Simulation summary

α-cristobalite SiO2(101) surface with 4.9 single silanols/nm², etch step (*NH)2(*O)SiF + HF(g) → (*NH)2SiF2 + *OH (HF breaking the Si-O back bond; NH in place of two of the site's O neighbours), lateral cell size: 1.63 nm² by r²SCAN+rVV10 (remark: this method missed its lab check on barriers) → activation barrier (from the adsorbed state) 1.68 eV, transition-state energy (relative to the separated reactants) 0.99 eV, reverse barrier 1.17 eV
NH2/H-terminated Si(100)-(2×1) (one of each per dimer, all NH2 on the same side of the dimer row), reaction N-H* + BCl3 → N-BCl2* + HCl (first ligand exchange), computational cell spanning 1.18 nm^2 by HSE06-D3(BJ)//r²SCAN+rVV10 (remark: r2SCAN+rVV10 missed its lab check on barriers) → activation barrier (from the adsorbed state) 0.38 eV, transition-state energy (relative to the separated reactants) -1.24 eV, reverse barrier (from an intermediate) 0.40 eV, overall barrier (largest rise from any state to a later one, desorption included) 0.94 eV